Crystal	Symmetry	Case	Functional	Remark	Result
ZnInGaO$_4$	R3m	$\mathrm{Gd_{Zn}}$, ordered model, q = +1	hybrid DFT (HSE06)	its small supercell probably lowers the symmetry	nearest-neighbor Gd–O distance 2.14 angstrom; bond-stretching force constant k between Gd and its nearest O neighbor 10.7 eV/Å²; Gd–O distance (2nd to 4th nearest O atoms) 2.15 angstrom; radial force constant k$_r$ between Gd and each of the 2nd to 4th closest neighbouring O atoms 10.1 eV/Å²; distance between Gd and its 5th closest O neighbour 2.43 angstrom; spring constant along the line from gadolinium to the 5th closest oxygen atom 1.4 eV/Å²
O_i near the SiO$_2$/Si-strained Si$_{0.75}$Ge$_{0.25}$(001) interface	-	0.8 Å from interface 2 inside Si$_{0.75}$Ge$_{0.25}$, charge-dependent bonding: 2 Si at 0, 2 Si at -2	TASK	one site in one model; its rebonding leaves an atom further out short of a bond; the same calculation in HSE06 missed its lab check	Hubbard U of the defect level, U_eff, with q = -1 as the middle charge state -4.35 eV
N-substituted 2H-MoTe$_2$ (P63/mmc, 6.25% of the Te sublattice, 1.6×10²¹ dopants/cm³)	-	layered bulk, periodic dopants (q = 0), undoped r2SCAN+rVV10 cell, w/o SOC	LAK on r2SCAN+rVV10 geometries	not checked against measurements	theoretical Ē_IB − E$_{VBM}$ of the lowest in-gap impurity band 0.63 eV; theoretical bottom of the lowest impurity band in the gap, above the valence band edge 0.31 eV; theoretical top of the lowest impurity band in the gap above the valence band edge 1.25 eV; occupation of the lowest impurity band in the band gap 50 %; N weight of the lowest impurity band in the band gap 3 %; N-neighbor share of the lowest in-gap impurity band 66 %
β-Ga$_2$O$_3$	-	$\mathrm{Li_{Ga}}$–$\mathrm{Sn_{Ga}}$ center, charge +1, spin 1, on the Ga site with 4 O at a mean 1.84 Å and the Ga site with 6 O at a mean 2.00 Å, about Cs symmetry, nucleus: O with 2 Ga at 1.89 to 2.01 Å and 1 Li at 1.93 Å, with the most spin, mean of 2 alike	DD-PBE0 on HSE06 geometries	-	¹⁷O Fermi contact term -30.0 MHz; A$_{dip}$(¹⁷O) (A∥ = A$_{iso}$ + 2A_dip) -64.3 MHz; eQV_zz/h at the ¹⁷O nucleus -12.8 MHz; net spin within the atom's Voronoi cell 0.844 electrons
AlN	-	$\mathrm{Ni_{Al}}$, charge -1, spin 1, about Cs symmetry, nucleus: N with 3 Al at 1.85 Å and 1 Ni at 2.03 Å, 2.03 Å from the atom with the most spin	r2SCAN on HSE06 geometries	in a test radical the isotropic part was over 25% off the all-electron value	¹⁴N isotropic hyperfine coupling constant 8.65 MHz; ¹⁴N anisotropic hyperfine constant b (A∥ = a + 2b) 2.32 MHz
NbAl$_3$	I4/mmm	D022 structure, uniaxial tension along [100] at a constant hydrostatic pressure of 4 GPa, all other stress components relaxed, stress and strain measured from the hydrostatic state	DFT (r2SCAN)	past the first instability in r2SCAN	length of the most stretched Nb–Al bond at 15% tensile strain 3.062 angstrom; length of the most stretched Nb–Al bond at 16.2% tensile strain 3.085 angstrom; length of the most stretched Nb–Al bond at 17.5% tensile strain 3.119 angstrom
ZnO	-	$\mathrm{Cr_{Zn}}$, lowest-energy configuration for each charge state	DFT (r2SCAN)	not checked against measurements	double donor level (+2/+1) above E$_v$ 0.92 eV; ∂(ε(+2/+1) − E$_{VBM}$)/∂P -23 meV/GPa; pressure coefficient of E$_C$ − ε(+2/+1) 33 meV/GPa
elementary step WF$_6$(ads) + H(ads) → WF$_5$(ads) + HF(ads) on tetragonal WSi$_2$(112) (Si termination) precovered with 7.2 H nm⁻²	-	slab cell with a surface area of 1.24 nm²	r2SCAN+rVV10//rev-vdW-DF2	the same calculation in rev-vdW-DF2 missed its lab check on clean surfaces' barriers; the layer rearranges into a higher form than its reference, and a lower one may exist; only an estimate, as no saddle converged; the clean surface's value is doubtful; it binds differently on the clean surface	coverage-induced shift of the transition-state energy from its clean-surface value, both relative to the gas phase 1.60 eV